Calculations on [Ga(C₃H₄N₂)₂(OH)(H₂O)₃]2+ (solvent: water) (octahedral, singlet, ligand bound by 2 ring N, protonated at ring N ×2; ligand, in any protonation state: imidazole) with B3LYP-D4/C-PCM with 12 explicit outer waters yield an average Ga–N(ring) bond length of 2.042 Å, an average Ga–O(hydroxide) bond length of 1.939 Å, a d_avg(Ga–OH₂) of 2.053 Å, a total number of HBs donated to the outer solvating waters of 8 and a number of hydrogen bonds accepted from outer-sphere water molecules of 2.